a Si vacancy near the interface of SiO₂ on the polar faces of 4H-SiC (model 3) (d = 0.6 Å into 4H-SiC at interface 1 (Si face (0001) facing SiO₂), bonds to 3 C + 1 O) was studied in HISS (remark: one site in one model; includes a wider rearrangement of the stack; the same calculation in HSE06 missed its lab check), where its (-2/-3) charge transition level above the VBM of 4H-SiC equals 3.42 eV.